{"compound": "MgCuO2", "space_group": "P3m1", "method": "CHGNet 0.3.0 (machine-learned potential)", "modulus of rigidity (Hill average) [GPa]": 18.16, "E_Hill [GPa]": 51.38, "elastic stiffness c11 [GPa]": 147.1, "elastic stiffness c12 [GPa]": 108.7, "elastic stiffness c13 [GPa]": 88.14, "elastic stiffness c33 [GPa]": 95.72}
{"compound": "WMoTe4", "space_group": "P-6m2", "method": "DFT (PBE)", "remark": "doubtful: it includes the strain energy of another functional's geometry", "E_form [eV/atom]": -0.18}
{"compound": "La2Ni8InGa", "space_group": "P-6m2", "method": "DFT-LDA", "calculated band-gap energy [eV]": 0.00}
{"compound": "fluorite-type silicon(IV) oxide", "space_group": "Fm-3m", "method": "DFT (PBE)", "remark": "doubtful: it includes the strain energy of another functional's geometry", "E_form [eV/atom]": -1.47, "experimental value": "SiO2 (phase not stated): formation enthalpy = -908.3 kJ/mol (298 K)"}
{"compound": "Ga2AlN3", "space_group": "I-4m2", "method": "rSCAN", "reciprocal of the direction-averaged inverse hole effective mass [m₀]": 0.517}
{"compound": "VTiSi2", "space_group": "Cmmm", "system": "keeping the HfTiSi2 lattice", "method": "LAK", "electronic DOS in a window of about ±0.2 eV centered on the Fermi energy [states/eV per atom]": 0.708}
{"compound": "ordered Ga0.5Al1.5O3", "space_group": "Cm", "system": "+1% [100] uniaxial strain", "method": "DFT (PBE)", "mean atomic volume [Å³/atom]": 10.1}
{"compound": "full-Heusler LiPd2Ge", "method": "PW91", "electronic DOS in a window of about ±0.2 eV centered on the Fermi energy [states/eV per atom]": 0.455, "avg. Fermi velocity v_F [10⁵ m/s]": 7.089}